DFT results

SrAuO2 (Cmmm) | PBEsol | average DOS within approximately ±0.2 eV of the Fermi level 0.081 states/eV per atom | G_H 37.61 GPa | polycrystalline Young's modulus (Hill) 100.2 GPa | VRH Poisson's ratio 0.333 | longitudinal wave speed c_L in a polycrystal 4.179 km/s | transverse sound velocity v_t of the polycrystalline aggregate 2.092 km/s
Mg2RuPdZn (Imm2) | vdW-DF2 | average DOS within approximately ±0.2 eV of the Fermi level 0.304 states/eV per atom
Ca3LaS4 (Cmmm) | PET-OMAD-S (machine-learned potential) | G_H 36.64 GPa | polycrystalline Young's modulus (Hill) 93.24 GPa | VRH Poisson's ratio 0.272 | longitudinal wave speed c_L in a polycrystal 5.769 km/s | transverse sound velocity v_t of the polycrystalline aggregate 3.227 km/s | elastic Debye temperature θ_D 376.9 K
C6H4N2O4 (P21/c) | rVV10 | optical absorption threshold at 10 per micron 2.442 eV | optical reflectance for 589 nm light 17.21 % | RI at 589 nm 2.418 | absorption index k at 589 nm 0.011 | RI at 193 nm 0.943 | absorption index k at 193 nm 0.322
TaPtNi2 (P4/mmm) | OFR2 | ΔH_f -0.37 eV per atom
K4AuI2Cl (P-1) | PET-MAD-S 1.6 (machine-learned potential) | mean atomic volume 39.1 A^3/atom
ZrMn2Pd9 (P4/mmm), +1.2% uniaxial strain parallel to [100] | PBEsol | mean atomic volume 14.8 A^3/atom
MoWRu2Ni4Si10 (C2) | PBEsol | average DOS within approximately ±0.4 eV of the Fermi level 0.380 states/eV per atom